Simulation summary

Task: estimate the RPBE result for NiGe (Pnma) (MnP-type structure, axes b < a < c, in tension along [010], other stresses relaxed).
Answer: true stress σ at a tensile strain of 1% 0.86 GPa, true stress σ at a tensile strain of 2.5% 2.21 GPa, true stress σ at a tensile strain of 5% 4.44 GPa, true stress σ at a tensile strain of 7.5% 6.50 GPa, true stress σ at a tensile strain of 10% 8.43 GPa and true stress σ at a tensile strain of 12.5% 10.2 GPa